Simulation summary

Compound, Symmetry, Method, me* [m_e]
Tl3BiPu2Te6, C2/m, r²SCAN+rVV10, 11.00
Li2SO4, Cmcm, r2SCAN meta-GGA, 0.66